Calculated properties

With r2SCAN+rVV10, we obtain for a wurtzite-phase GaN(0001) capacitor with MoO2-terminated SrMoO3(001) top and bottom electrodes shorted together (8 cation planes thick, cubic perovskite SrMoO3 strained to fit the film, abrupt single-domain model) (remark: not checked against measurements) a minimum principal strain of the electrode matched to the film (tensile positive) of -2.1 % and an upper principal value of the electrode's lattice-mismatch strain when fitted to the film (positive if stretched) of 1.7 %.
Calculations on K at a substitutional site (KSi) in Si (neutral, 1 unpaired electron, K relaxed off the site) with HSE06 (remark: from a small supercell, whose images affect the defect strongly; rough, as an atom is too loosely held to be harmonic) yield a smallest eigenvalue of the on-site force-constant matrix of K of 1.9 eV/Å², an intermediate principal on-site spring constant k_mid of potassium of 4.1 eV/Å² and a largest eigenvalue of the on-site force-constant matrix of K of 5.8 eV/Å².
With PBEsol, we obtain for the band of the O-H stretch of weakly hydrogen-bonded OH bonded to Si (the higher in wavenumber of 2 such; one mode per cell) at the reacting site after the step O-MoOCl3* + NH3 → O-MoOCl2(NH2)* + HCl (earlier: MoOCl4 binds at O-H and loses Cl as HCl) on α-cristobalite SiO2(101) surface with 4.9 single silanol groups per nm² (1.6 nm² cell) (remark: not checked against measurements; the product may have lower forms; rough, from few k-points) an IR intensity per cell summed over both in-plane directions of 370 km/mol.
With PBEsol, we obtain for Al on Ge's site in diamond-cubic Ge (space group Fd-3m) (at the measured lattice, charge -1, Td symmetry, local vibrational mode: the only one, 3-fold degenerate) a harmonic wavenumber for a supercell of 64 lattice sites with single-k-point sampling of 375 1/cm.
With LAK on r2SCAN geometries, we obtain for an O atom (bonded to 3 Ga; 2.43 Å from the defect) (the higher in coupling of 2 such) at an O vacancy (charge +2; the missing O was bonded to 1 In and 2 Ga; nearest metals Ga at 2.2 Å, Ga at 2.4 Å, Ga at 2.8 Å, Ga at 2.8 Å and In at 2.9 Å) in amorphous indium gallium oxide with an atomic In:Ga ratio of 1:5 (remark: such values missed their lab check; a learned potential made the glass) a ¹⁷O C_Q of 5.66 MHz.
Calculations on the reaction Cu(py)2* + I* → Cu vacancy + CuI(py)2(g) (py = pyridine) at a top Cu atom (originally bonded to 3 I) on (110) CuI surface (1.52 nm² cell) with RPBE//r2SCAN+rVV10 (remark: not checked against measurements; a state may be metastable; crowded by its periodic images; includes a rearrangement of the surface; the vacancy's form may be peculiar to r2SCAN+rVV10) yield an E_des of the etch product of 0.15 eV.
With harmonic transition-state theory on RPBE//rev-vdW-DF2, we obtain for EtCp elimination from Al(CH3CH(CH2)CH3)2(EtCp)* to Al(CH3CH(CH2)CH3)2* + EtCp* on the Al-terminated Ni2Al3(10-11) slab (remark: an adsorbate's ring lies on the surface, and has nearly left its metal) a log₁₀ of the forward rate constant k_f (s⁻¹) at 200 °C of 13.0, a log₁₀ of the forward rate constant k_f (s⁻¹) at 300 °C of 13.0 and a log₁₀ of the forward rate constant k_f (s⁻¹) at 400 °C of 13.0.
Calculations on V_O with added H near the a-HfO2/a-In2O3 interface (0.6 Å into the amorphous In2O3 from interface 1) with HISS (remark: one site in one model; includes a wider rearrangement of the stack; a lower structure may be missing; the passivant doesn't stay bonded at the defect; its depth differs with its charge; not checked against measurements) yield an energy gain on capture of a free H atom (positive if bound) without change of the charge state +2 of 1.70 eV, an energy required to remove the H atom to a free atom, with the Fermi level at the VBM of amorphous In2O3 of 6.01 eV, an energy gain on capture of a free H atom (positive if bound), Fermi level at the centre of the a-In2O3 gap of 4.53 eV and an energy released on binding a free H atom, with the Fermi level at the conduction-band minimum of amorphous In2O3 of 3.05 eV.
Calculations on a pair made of a Mg dopant on a Hf site and a C dopant on an O site (MgHf–CO) in HfZrO4 (hafnium zirconium oxide) (space group Pc) (polar orthorhombic phase, Hf and Zr in alternate (001) planes, charge -1, spin 1/2, on the O site with 2 Hf and 1 Zr at a mean 2.11 Å, about C1 symmetry, nucleus: Hf with 6 O at 2.10 to 2.38 Å and 1 C at 2.21 Å, 2.21 Å from the atom with the most spin) with PBEsol on HSE06 geometries yield a net spin within the atom's Voronoi cell of 0.058 electrons.
Calculations on the etch step Br2(g) → Br (on 1 In and 1 Zn) + Br (on 1 O) (Br2 breaking its Br-Br bond) on amorphous InGaZnO4 with no adsorbates or capping groups (1.16 nm² cell) with rev-vdW-DF2//r2SCAN+rVV10 (remark: not checked against measurements; one patch of a glass that a learned potential made) yield an adsorption energy ΔE_ads of the unreacted species (more negative = more strongly bound) of -1.32 eV.
With r²SCAN, we obtain for an O atom (bonded to 4 In; 3.19 Å from the defect) at interstitial H (charge +1; as a hydroxyl; nearest metals In at 2.7 Å, Zn at 2.7 Å, In at 2.8 Å, In at 2.9 Å and In at 3.2 Å) in amorphous indium zinc oxide with an atomic In:Zn ratio of 5:1 (remark: not checked against measurements; a learned potential made the glass; includes a lasting rearrangement of the glass; without the cell's charged background, about 0.2 eV higher per unit of positive charge; with the core hole its sign may differ) an initial-state O 1s core-level binding energy shift relative to the O average in the defect-free film of 0.39 eV and a ΔE_B(O 1s, initial state) with respect to the same site in the defect-free cell of -0.05 eV.
Calculations on a Cl atom (bonded to Hf of the surface) of reacted NbCl5 (split into Cl4Nb (on Hf and O) and Cl (on Hf)) on clean m-HfO2(-111) (coverage 0.76 per nm²) with PBEsol ΔSCF on r2SCAN+rVV10 geometries (remark: not checked against measurements; other products may be lower) yield a Cl 2p3/2 core-electron binding-energy shift relative to molecular NbCl5 in the gas phase, Cl bound to Nb, mean over 5 atoms of -3.09 eV.
With harmonic transition-state theory on optB88-vdW//rev-vdW-DF2, we obtain for the reaction Ir(C2H4)2(acac)* → Ir(C2H4)2* + acac* on Ir(111) precovered with 6.2 CH3 per nm² (1.61 nm² cell, acac: acetylacetonate) (remark: the same calculation in rev-vdW-DF2 missed its lab check on clean surfaces' barriers; may be too fast, as any rise to the separated fragments isn't counted) a log₁₀ of the forward rate constant k_f (s⁻¹) at 200 °C of -8.4, a log₁₀ of the forward rate constant k_f (s⁻¹) at 300 °C of -5.2, a log₁₀ of the forward rate constant k_f (s⁻¹) at 400 °C of -2.9 and a decadic logarithm of the reactive sticking coefficient at 300 °C in the absence of blocking by the layer of -15.3.
With transition-state theory with Eckart tunneling on ωB97M-V//ωB97X-D3(BJ), we obtain for the gas-phase ligand-exchange reaction BBr3 + GeH4 → BHBr2 + GeH3Br (remark: not checked against measurements) a base-10 logarithm of the high-pressure-limit probability of reaction per collision at 100 °C of -16.4, a base-10 logarithm of the high-pressure-limit probability of reaction per collision at 200 °C of -13.7, a base-10 logarithm of the high-pressure-limit probability of reaction per collision at 300 °C of -12.0 and a base-10 logarithm of the high-pressure-limit probability of reaction per collision at 400 °C of -10.7.
Calculations on a C dopant on an Al site (CAl) in AlN (aluminum nitride) (net spin 0 μB at charge +1 and 1 μB at charge 0) with HISS yield a mass-weighted lattice relaxation ΔQ between the +1 and 0 charge states of 3.74 amu^½ Å and a max. atomic displacement, +1/0 of 0.62 Å.
Calculations on a single hafnium adatom on a bare NiAl(110) surface with r2SCAN+rVV10 (remark: this method missed its lab check on barriers) yield an activation energy for adatom hopping along the easiest direction of 0.627 eV and a surface migration energy by the hopping mechanism, second easiest direction of 0.910 eV.